First-principles data

monoclinic Bi2FeO7Se2Cl3 [P2_1/m, no. 11] / r2SCAN+U+rVV10 / gravimetric heat capacity at constant volume (298 K): 0.363 J/g·K
cubic Pd2Y2O7 [Fd-3m, no. 227] / r2SCAN / gravimetric heat capacity at constant volume (298 K): 0.408 J/g·K
monoclinic HfAsO4F [C2/m, no. 12] / r2SCAN / gravimetric heat capacity at constant volume (298 K): 0.382 J/g·K
CaZnNiF6 [P42nm] / r2SCAN+U / gravimetric heat capacity at constant volume (298 K): 0.695 J/g·K
triclinic C5H6AgClN2O4 [P-1, no. 2] / r2SCAN+rVV10 / gravimetric heat capacity at constant volume (298 K): 0.699 J/g·K
monoclinic ZnNa2Ge2S6 [Cc, no. 9] / r2SCAN / gravimetric heat capacity at constant volume (298 K): 0.551 J/g·K
tetragonal Ga2CuAgSe4 [I-4, no. 82] / r2SCAN / gravimetric heat capacity at constant volume (298 K): 0.303 J/g·K
β-MnB4O7 / r2SCAN+U / gravimetric heat capacity at constant volume (298 K): 0.721 J/g·K
Ca2Bi2Se5 [P-3m1] / r2SCAN+rVV10 / gravimetric heat capacity at constant volume (298 K): 0.243 J/g·K
rhombohedral SrMgS2O8 [R-3, no. 148] / r2SCAN / gravimetric heat capacity at constant volume (298 K): 0.639 J/g·K
monoclinic LaBS3 [P2_1/m, no. 11] / r2SCAN / gravimetric heat capacity at constant volume (298 K): 0.416 J/g·K
tetragonal Rb4OBr2 [I4/mmm, no. 139] / r2SCAN+rVV10 / gravimetric heat capacity at constant volume (298 K): 0.328 J/g·K
tetragonal AlCuGeS4 [I-4, no. 82] / r2SCAN / gravimetric heat capacity at constant volume (298 K): 0.522 J/g·K
monoclinic CrMn2SbO6 [P2_1/c, no. 14] / r2SCAN+U / gravimetric heat capacity at constant volume (298 K): 0.504 J/g·K
triclinic CoTe6O13 [P-1, no. 2] / r2SCAN+U / gravimetric heat capacity at constant volume (298 K): 0.383 J/g·K
gamma-CuBr [F-43m] / r2SCAN / gravimetric heat capacity at constant volume (298 K): 0.338 J/g·K